First-principles data

Q: What does B3LYP-D4/C-PCM give for the first transition state in the aqueous cleavage of the Si-N bond of Si(OH)2F-NHSiH3 (a cluster model of silicon nitride) by F⁻ (3 further explicit waters, etchant at 1 mol/L, associative path; at this point: Si-F forms)?
A: The internuclear distance of the scissile Si–N bond to the leaving group is 1.708 Å, the magnitude of the imaginary vibrational frequency is 120 cm⁻¹, the r(Si–F, forming) is 2.356 Å and the bond angle between the attacking and departing groups is 78 deg.

Q: What does rev-vdW-DF2//r²SCAN+rVV10 give for the reaction SiMe3* → SiMe2* + Me* (further dissociation; following SiMe3(NMe2) → SiMe3* + NMe2*; the grafted Si is bonded to three Ru of the surface) on bare Ru(0001) (1.01 nm² cell) (remark: not checked against measurements)?
A: The Δ_rE is -0.20 eV and the energy of reaction to the product, lowest-energy site found is -0.26 eV.

Task: estimate the transition-state theory on r²SCAN+rVV10 result for the reaction Si-O + H2O → Si-OH + H-O of one molecule with one Si-O bond in amorphous MgSiO3 (at one 1.61 Å bond picked as typical, with the attacked Si bonded to 4 O, and the leaving O to 1 Si and 3 Mg at angles of 82°, 99° and 113° to the bond) (remark: not checked against measurements; a learned potential made the glass; other bonds change too; the search is unsure in glasses with a metal; includes the molecule's move from another atom, where it may react more easily; the attacked bond doesn't fully break; no tunnelling or back reaction).
Answer: log10(k/s⁻¹) at 400 °C, with the molecule already next to the bond 3.2 and log10(k/s⁻¹) at 900 °C, with the molecule already next to the bond 7.5

Q: What does r²SCAN + transition-state theory with a kT/h prefactor give for a Si dangling bond (backed by three Si, a model of the Pb1 centre) near the interface of Si4O5N2 on (001)-oriented Si (1.0 Å into the Si from interface 2, total charge 0, reaction: among the atoms of Si-F + H2O, a step that breaks Si-F and Si-O and forms Si-O and Si-F) (remark: one path at one site in one model; a more direct path may be much lower; not checked against measurements)?
A: The log10 of the forward rate per second (at 125 °C) is -18.2, the log10 of the forward rate per second (at 400 °C) is -5.3, the log10 of the reverse rate per second (at 125 °C) is -7.8 and the log10 of the reverse rate per second (at 400 °C) is 0.9.